Computed values

BiCa3Na2O6 [C2/m] | r²SCAN | magnitude of the Bi quadrupole coupling constant: 68.8 MHz | highest nuclear quadrupole resonance frequency of bismuth: 11.1 MHz
Al2BaZn2 [I4/mmm] | r²SCAN | magnitude of the Zn quadrupole coupling constant: 0.882 MHz | highest nuclear quadrupole resonance frequency of zinc: 0.265 MHz | Al-site Vzz: -1.42 ×10²¹ V/m² | Al-site field-gradient asymmetry parameter: 0.00 | magnitude of the Al quadrupole coupling constant: 5.03 MHz | highest nuclear quadrupole resonance frequency of aluminum: 1.51 MHz